Simulation summary

| Crystal | Space group | System | Functional | Remark | Electron effective mass m* [m0] |
|---|---|---|---|---|---|
| Mg$_4$Mo$_3$WN$_8$ | Imm2 | - | r2SCAN | - | 0.61 |
| C$_{13}$H$_{17}$F$_2$N$_5$O$_2$Pt | P$\bar{1}$ | - | rVV10 | doubtful | 2.85 |
| Ga$_4$TeSe$_3$ | Cm | [010] axis strained uniaxially by +1.6% | r2SCAN+D3(BJ) | - | 0.17 |
| CdAl$_2$Se$_4$ | I$\bar{4}$ | lattice fixed to that of CdAl$_2$S$_4$ | PBEsol | - | 0.22 |
| NaCuS | P6$_3$/mmc | - | r2SCAN | - | 0.17 |
| C6H4ClNO2 | P-1 | - | r2SCAN+rVV10 | - | 1.61 |
| BaMgS$_2$ | Pmmn | - | TASK | - | 0.50 |
| InSiO$_3$ | P$\bar{3}$1m | -3% strain along the [1$\bar{1}$00] axis, no transverse cell relaxation | PBEsol | - | 0.33 |